{"formula": "4H-NbSe2", "sg": "P-6m2", "case": "Cl(Se) defect (site 1 of 4), substituted fraction x = 1/24", "xc": "rev-vdW-DF2", "substitution energy [eV]": -0.96}